{"formula": "LiPdAl2", "sg": "Fm-3m", "case": "r2SCAN structure", "xc": "r2SCAN + Boltzmann transport with a constant mean free path", "remark": "this method missed its lab check", "ordinary low-field Hall coefficient RH at 295 K (negative for electrons) [×10⁻¹⁰ m³/C]": 2.31}
{"formula": "orthorhombic Y2CuGe6", "sg": "Amm2", "case": "r²SCAN meta-GGA geometry, axes labelled c, a, b from longest to shortest", "xc": "LAK + Boltzmann transport with a constant mean free path", "remark": "the same calculation in r2SCAN missed its lab check", "low-field Hall coefficient R0 for H ∥ a at T = 295 K [×10⁻¹⁰ m³/C]": 4.06, "ordinary Hall coefficient R0 at 295 K in a weak field parallel to b (negative for electron-like carriers) [×10⁻¹⁰ m³/C]": 10.7, "ordinary Hall coefficient R0 in the low-field limit (T = 295 K, H ∥ c, negative for electrons) [×10⁻¹⁰ m³/C]": 8.32, "low-field ordinary Hall constant at 295 K, averaged over field directions (positive if hole-like) [×10⁻¹⁰ m³/C]": 7.70}
{"formula": "La4Pb3", "sg": "I-43d", "case": "r2SCAN structure", "xc": "PBEsol + Boltzmann transport with a constant mean free path", "remark": "the same calculation in r2SCAN missed its lab check; its Fermi surface is small, so slight doping could change this greatly; it has a gap, or nearly one, in some functional, so may be no metal; the mean Hall coefficient's sign depends on the scattering that is assumed", "ordinary low-field Hall coefficient RH at 295 K (negative for electrons) [×10⁻¹⁰ m³/C]": -95.8}
{"formula": "cubic LaRu4P12", "sg": "Im-3", "case": "r²SCAN geometry", "xc": "HSE06 + Boltzmann transport with a constant relaxation time", "remark": "the same calculation in r2SCAN missed its lab check on Hall coefficients for a constant mean free path", "ordinary low-field Hall coefficient RH at 295 K (negative for electrons) [×10⁻¹⁰ m³/C]": 0.745}
{"formula": "orthorhombic NaPd3H2", "sg": "Cmmm", "case": "r²SCAN geometry, c < a < b setting", "xc": "r2SCAN with spin–orbit coupling + Boltzmann transport with a constant relaxation time", "remark": "the same calculation in r2SCAN missed its lab check on Hall coefficients for a constant mean free path; the mean Hall coefficient's sign depends on the scattering that is assumed; so anisotropic that a polycrystal's value can lie far from the mean", "low-field Hall coefficient R0 for H ∥ a at T = 295 K [×10⁻¹⁰ m³/C]": -1.93, "ordinary Hall coefficient R0 at 295 K in a weak field parallel to b (negative for electron-like carriers) [×10⁻¹⁰ m³/C]": -1.31, "ordinary Hall coefficient R0 in the low-field limit (T = 295 K, H ∥ c, negative for electrons) [×10⁻¹⁰ m³/C]": -0.610, "low-field ordinary Hall constant at 295 K, averaged over field directions (positive if hole-like) [×10⁻¹⁰ m³/C]": -1.28}
{"formula": "D022-TiGa3", "case": "r²SCAN geometry", "xc": "r2SCAN + Boltzmann transport with a constant mean free path", "remark": "this method missed its lab check; a component's sign depends on the scattering that is assumed", "low-field Hall coefficient R0 for H ∥ a at T = 295 K [×10⁻¹⁰ m³/C]": 2.04, "ordinary Hall coefficient R0 in the low-field limit (T = 295 K, H ∥ c, negative for electrons) [×10⁻¹⁰ m³/C]": 2.58, "low-field ordinary Hall constant at 295 K, averaged over field directions (positive if hole-like) [×10⁻¹⁰ m³/C]": 2.22}
{"formula": "tetragonal HfVSi", "sg": "P4/nmm", "case": "r²SCAN geometry", "xc": "HSE06 + Boltzmann transport with a constant mean free path", "remark": "the same calculation in r2SCAN missed its lab check; so anisotropic that a polycrystal's value can lie far from the mean", "low-field Hall coefficient R0 for H ∥ a at T = 295 K [×10⁻¹⁰ m³/C]": 2.03, "ordinary Hall coefficient R0 in the low-field limit (T = 295 K, H ∥ c, negative for electrons) [×10⁻¹⁰ m³/C]": 1.22, "low-field ordinary Hall constant at 295 K, averaged over field directions (positive if hole-like) [×10⁻¹⁰ m³/C]": 1.76}
{"formula": "LaNi2Si", "sg": "R-3m", "case": "r2SCAN structure", "xc": "LAK + Boltzmann transport with a constant relaxation time", "remark": "the same calculation in r2SCAN missed its lab check on Hall coefficients for a constant mean free path; so anisotropic that a polycrystal's value can lie far from the mean", "low-field Hall coefficient R0 for H ∥ a at T = 295 K [×10⁻¹⁰ m³/C]": 1.77, "ordinary Hall coefficient R0 in the low-field limit (T = 295 K, H ∥ c, negative for electrons) [×10⁻¹⁰ m³/C]": 3.12, "low-field ordinary Hall constant at 295 K, averaged over field directions (positive if hole-like) [×10⁻¹⁰ m³/C]": 2.22}
{"formula": "hexagonal V2GeC", "sg": "P63/mmc", "case": "r²SCAN geometry", "xc": "r2SCAN with spin–orbit coupling + Boltzmann transport with a constant mean free path", "remark": "the same calculation in r2SCAN missed its lab check; the mean Hall coefficient's sign depends on the scattering that is assumed", "low-field Hall coefficient R0 for H ∥ a at T = 295 K [×10⁻¹⁰ m³/C]": -1.72, "ordinary Hall coefficient R0 in the low-field limit (T = 295 K, H ∥ c, negative for electrons) [×10⁻¹⁰ m³/C]": -0.182, "low-field ordinary Hall constant at 295 K, averaged over field directions (positive if hole-like) [×10⁻¹⁰ m³/C]": -1.21}
{"formula": "orthorhombic YRhSi", "sg": "Pnma", "case": "r²SCAN meta-GGA geometry, axes labelled c, a, b from longest to shortest", "xc": "PBEsol + Boltzmann transport with a constant mean free path", "remark": "the same calculation in r2SCAN missed its lab check", "low-field Hall coefficient R0 for H ∥ a at T = 295 K [×10⁻¹⁰ m³/C]": 2.39, "ordinary Hall coefficient R0 at 295 K in a weak field parallel to b (negative for electron-like carriers) [×10⁻¹⁰ m³/C]": 2.06, "ordinary Hall coefficient R0 in the low-field limit (T = 295 K, H ∥ c, negative for electrons) [×10⁻¹⁰ m³/C]": -3.04, "low-field ordinary Hall constant at 295 K, averaged over field directions (positive if hole-like) [×10⁻¹⁰ m³/C]": 0.471}
{"formula": "Ba3Ga2Al3", "sg": "P63/mmc", "case": "r2SCAN structure", "xc": "LAK + Boltzmann transport with a constant mean free path", "remark": "the same calculation in r2SCAN missed its lab check; a component's sign depends on the scattering that is assumed", "low-field Hall coefficient R0 for H ∥ a at T = 295 K [×10⁻¹⁰ m³/C]": 9.71, "ordinary Hall coefficient R0 in the low-field limit (T = 295 K, H ∥ c, negative for electrons) [×10⁻¹⁰ m³/C]": 4.64, "low-field ordinary Hall constant at 295 K, averaged over field directions (positive if hole-like) [×10⁻¹⁰ m³/C]": 8.02}
{"formula": "trigonal Pd2In3", "sg": "P-3m1", "case": "r²SCAN geometry", "xc": "HSE06 + Boltzmann transport with a constant mean free path", "remark": "the same calculation in r2SCAN missed its lab check", "low-field Hall coefficient R0 for H ∥ a at T = 295 K [×10⁻¹⁰ m³/C]": 2.13, "ordinary Hall coefficient R0 in the low-field limit (T = 295 K, H ∥ c, negative for electrons) [×10⁻¹⁰ m³/C]": 2.60, "low-field ordinary Hall constant at 295 K, averaged over field directions (positive if hole-like) [×10⁻¹⁰ m³/C]": 2.28}